Computed values

osmium tetraphosphide (No. 20) was studied in r2SCAN, where its ΔEf equals -0.43 eV atom⁻¹. Within r2SCAN, BaPd4Tl2 (No. 140) is found to have a ΔEf of -0.44 eV atom⁻¹. Within r2SCAN, LuMg2Ir (Cmcm) is found to have a ΔEf of -0.51 eV atom⁻¹. Pd4Zn9 (No. 121) was studied in r2SCAN, where its ΔEf equals -0.37 eV atom⁻¹. Within r2SCAN, Cu3GaS4 (I-42m) is found to have a ΔEf of -0.51 eV atom⁻¹. Within r2SCAN, SrAuSi3 (No. 107) is found to have a ΔEf of -0.38 eV atom⁻¹. Ag2In2TeS3 (No. 5) was studied in r2SCAN+rVV10, where its ΔEf equals -0.48 eV atom⁻¹. Within r2SCAN, magnesium metaphosphate (No. 15) is found to have a ΔEf of -2.60 eV atom⁻¹. HfZr3N4 (No. 166) was studied in revTPSS, where its ΔEf equals -1.86 eV atom⁻¹. Within r2SCAN, Mg14AgIn (P4/mmm) is found to have a ΔEf of -0.03 eV atom⁻¹. Na2InTi(PO4)3 (No. 9) was studied in r2SCAN, where its ΔEf equals -2.52 eV atom⁻¹. Tl3AlCl6 (No. 36) was studied in r2SCAN+rVV10, where its ΔEf equals -1.46 eV atom⁻¹. Within r2SCAN, Li8TiS6 (No. 185) is found to have a ΔEf of -1.51 eV atom⁻¹. Within r2SCAN+rVV10, Ba2IrZn (No. 160) is found to have a ΔEf of -0.28 eV atom⁻¹. Within r2SCAN+U, Ni4TiGeO8 (Cm) is found to have a ΔEf of -1.77 eV atom⁻¹. Within PBEsol, BaLaO (P4/nmm) is found to have a ΔEf of -1.85 eV atom⁻¹.